DFT results

RPBE//rev-vdW-DF2 predicts that RuOF3 adsorbed on the Ru (0001) facet (remark: the same calculation in rev-vdW-DF2 missed its lab check on binding energies) has a harmonic free energy of adsorption at 10 Pa (200 °C) of -1.61 eV, a harmonic free energy of adsorption at 10 Pa (300 °C) of -1.31 eV and a harmonic free energy of adsorption at 10 Pa (400 °C) of -1.02 eV.